At the DFT-r2SCAN level, Ta3Pd2 (I4/mmm) shows an absorption cross section per particle volume (C_abs/V) for a small sphere immersed in water, 400 to 700 nm of 11 μm²/μm³ and an absorption cross section per particle volume (C_abs/V) for a small sphere immersed in water, 700 to 1350 nm of 4.9 μm²/μm³.